According to MS-B86bl, tetragonal RuWTa$_{4}$(110) [#123] (slab thickness = 4.5 Å) has a work function Φ of 4.35 eV. According to DFT (LDA), the (010) surface of RbKN4 [C2/m] (8.9 Å film) has a work function Φ of 1.65 eV. At the hybrid DFT (HSE06) level, a Sb-for-Ge substitution (SbGe) (next to 3 In) in monoclinic In$_{2}$Ba$_{3}$Ge$_{4}$ [#12] (site fraction 1/12) shows an energy of substitution of -0.43 eV. At the HSE12s level, orthorhombic Na$_{2}$K$_{3}$I$_{5}$(010) [#71] (slab thickness = 10.3 Å) shows an ionization potential of 6.43 eV. According to hybrid DFT (HSE06), the (100) surface of VGe2 [I4/mmm] (4.9 Å film) (remark: doubtful: it includes the strain energy of another functional's geometry) has a surface formation energy of 1.71 J m-2. According to hybrid DFT (HSE06), rhombohedral Sb$_{3}$Te$_{2}$ [#166] has a calculated bandgap of 0.00 eV. According to mBEEF, tetragonal PdRb$_{2}$H$_{4}$ [#136] has a heat of formation of -0.39 eV per atom. At the hybrid DFT (HSE06) level, a Rh-for-Co substitution (RhCo) (site 2 of 2) in trigonal Co$_{2}$CaP$_{2}$ [#154] (site fraction 1/12) (remark: doubtful: the k-points may have missed a band edge, or a crossing of bands) shows a calculated largest eigenvalue gap in the neighborhood of the Fermi level of 0.752 eV and a calculated occupied-unoccupied gap of 0.752 eV. At the hybrid DFT (HSE06) level, an In-for-Zn substitution (InZn) in hexagonal ZnTa$_{4}$C$_{2}$P [#187] (site fraction 1/4) shows a DOS near E$_{F}$ (about ±0.4 eV) of 0.265 states/eV per atom. According to r2SCAN+D3(BJ), TiSnPtS4Se2 [Cm] has a hole eff. mass (directional harmonic avg.) of 0.616 m_e and a ΔH$_{mix}$ relative to Sn$_{2}$PtS$_{4}$Se$_{2}$ (Cm) and Ti$_{2}$PtS$_{4}$Se$_{2}$ (Cm) of 15.09 meV/atom. At the GAM level, a La-for-Ba substitution (LaBa) in hexagonal BiAgBa [#194] (site fraction 1/8) shows an energy of substitution of 0.26 eV. At the HSEsol level, tetragonal InTi$_{2}$ [#139] shows a DOS near E$_{F}$ (about ±0.4 eV) of 0.581 states/eV per atom.